r2SCAN meta-GGA run on ZnMnCr₄S₈ (F4̄3m), for T = 300 K finished: 3rd-order/2nd-order force ratio in percent for thermal displacements with classical statistics = 16, % of heat-carrying phonon scattering from 4ph processes = 4, off-diagonal contribution to lattice thermal conductivity in percent = 2